HSE gives Si₂CN₄ [Aea2, No. 41] (uniaxially strained by -1% along [010]) a volume of 13.2 Å³/atom.
SevenNet-l3i5 (machine-learned potential) gives Pb4CdS4Te [I4/m] a volume of 27.5 Å³/atom.